Computed values

At the TPSS level, In5Al2P5Sb2 (R3m) (remark: doubtful: it includes the strain energy of another functional's geometry) shows an enthalpy of formation of -0.2 eV atom⁻¹.